BiTiO3 (R-3c) was studied in PBEsol+SOC, where its density of electronic states g(E) within roughly 0.2 eV on either side of the Fermi level equals 0.481 states/eV per atom.

BaPdInSi2 (I4mm) was studied in SG4, where its density of electronic states g(E) within roughly 0.2 eV on either side of the Fermi level equals 0.330 states/eV per atom.

VNi2Zn (P4/mmm) (on the lattice of VRu2Zn) was studied in SCAN, where its density of electronic states g(E) within roughly 0.2 eV on either side of the Fermi level equals 0.723 states/eV per atom, its average electron speed at the Fermi level equals 2.676 10⁵ m/s, its spin polarisation near the Fermi level equals -1.67 % and its largest local magnetic moment (spin contribution) equals 1.397 Bohr magnetons.

Within DFT-HSE06, Pd1 V4 Zn1 (P4/mmm, tetragonal) (in the V4NiZn lattice) is found to have a density of electronic states g(E) within roughly 0.2 eV on either side of the Fermi level of 0.642 states/eV per atom.

Ba1 Ca1 Sr4 (P4/mmm, tetragonal) was studied in PBEsol+SOC, where its density of electronic states g(E) within roughly 0.2 eV on either side of the Fermi level equals 1.214 states/eV per atom.

Cu3 Nb1 (P6_3/mmc, hexagonal) was studied in DFT-HSE06, where its density of electronic states g(E) within roughly 0.2 eV on either side of the Fermi level equals 0.670 states/eV per atom.

Within DFT (LDA), Rh1 Ru1 (Pmma, orthorhombic) is found to have a density of electronic states g(E) within roughly 0.2 eV on either side of the Fermi level of 1.081 states/eV per atom and an average electron speed at the Fermi level of 4.217 10⁵ m/s.

Cu2 Ga2 O5 (R3m, rhombohedral) was studied in DFT-HSE06, where its density of electronic states g(E) within roughly 0.2 eV on either side of the Fermi level equals 0.153 states/eV per atom, its spin polarisation near the Fermi level equals -100 % and its largest local magnetic moment (spin contribution) equals 0.666 Bohr magnetons.